First-principles data

Crystal & Space group & Case & Theory & Remark & Result \\
\hline
(001) TmZnSn$_{2}$ surface & P4/nmm & terminated by a half layer of Sn, with Tm beneath & r2SCAN & - & outward relaxation of surface Sn atoms relative to the slab center -0.10 Å \\
PtS2 & R-3m & S vacancy & r2SCAN+rVV10 with HSE06 band edges & further charges may be stable & charge-state transition level (0/1-) referenced to the VBM 1.59 eV; charge-state transition level (0/1-) under the CBM 0.48 eV; charge-state transition level (1-/2-) referenced to the VBM 2.00 eV; charge-state transition level (1-/2-) under the CBM 0.07 eV \\
CuGaS1.5Se0.5 & I-42d & random alloy & r2SCAN & - & ΔE$_{f}$ -0.67 eV/atom \\
(001) RbBaMnO$_{4}$ surface & Pnma & Ba-terminated, with 2 O beneath & r2SCAN+U & - & local moment on the manganese atoms nearest the surface 1.52 μ_B \\
Al$_{0.75}$Nb$_{0.25}$B$_{2}$ & P6/mmm & random substitutional alloy & r2SCAN & - & atomic volume 8.7 A^3/atom \\
(100) NiC$_{6}$N$_{2}$H$_{4}$Br$_{2}$ surface & Pmc2$_{1}$ & terminated by a half layer of Br, with NiC$_{6}$N$_{2}$H$_{4}$ beneath & r2SCAN+rVV10 & - & local moment on the nickel atoms nearest the surface 0.04 μ_B \\
cubic spinel AgIn$_{5}$S$_{8}$ & F-43m & F at the S position, Wyck. 16e, frac. coords 0.87 0.87 0.87, defect's lowest-energy growth limit & r2SCAN with HSE06 band edges & - & formation energy ΔE$_{f}$ with the Fermi level at the center of the bandgap -0.55 eV \\
(001) LaSF surface & P4/nmm & S-terminated, with La beneath & r2SCAN & - & outward relaxation of surface S atoms relative to the slab center 0.06 Å \\
low quartz (SiO$_{2}$) & - & complex of B at the Si position and a Na interstitial defect & HSE06 & the host may rearrange around B_Si–Na_i(-2); some electrons of B_Si–Na_i(-2) may be the host's own & metastable charge-state transition level (1-/2-) referenced to the VBM 6.64 eV; metastable charge-state transition level (1-/2-) under the CBM 1.14 eV \\
Ni$_{3}$PtSe$_{8}$ & R-3m & - & r2SCAN+rVV10 & - & exfoliation energy normalised by in-plane area 22.7 meV/Å²; per-atom exfoliation energy 83 meV/atom; interlayer binding energy for an energetically more favourable stacking 27.4 meV/Å² \\
Ac$_{3}$Si$_{2}$S$_{8}$I & C2/c & Si-on-S antisite defect, site (0.22, 0.43, 0.41), multiplicity 8, Wyckoff letter f & HSE06 & further charges may be stable & charge-state transition level (0/1-) referenced to the VBM 2.31 eV; charge-state transition level (0/1-) under the CBM 1.69 eV; charge-state transition level (1-/2-) referenced to the VBM 2.90 eV; charge-state transition level (1-/2-) under the CBM 1.11 eV \\
(110) vacancy-ordered double perovskite Rb$_{2}$PdCl$_{6}$ surface & - & terminated by 2 Cl, with Rb$_{2}$PdCl$_{2}$ beneath & r2SCAN+rVV10 & - & surface energy γ 0.24 J/m2 \\
MgCN$_{2}$ & P6$_{3}$/mmc & P at the N position, at the chemical potential limit most favorable to the defect & r2SCAN with HSE06 band edges & further charges may be stable & formation energy ΔE$_{f}$ with the Fermi level at the center of the bandgap 4.37 eV \\
Ge3Sb4O12 & I-43d & Ge and Sb on each other's sites, charge: 0 & r2SCAN & - & antisite pair formation energy (nearby sites) 2.82 eV \\
Al$_{2}$CS & P-4m2 & C vacancy & HSE06 & - & charge-state transition level (4+/2+) referenced to the VBM 0.16 eV; charge-state transition level (4+/2+) under the CBM 1.03 eV \\
hexagonal La2O3 & P-3m1 & Ge on La's site next to N on O's site & HSE06 & - & binding energy for Fermi energy at mid-gap (positive = bound) 1.03 eV; binding energy for neutral pair from neutral constituents (positive = bound) 2.75 eV \\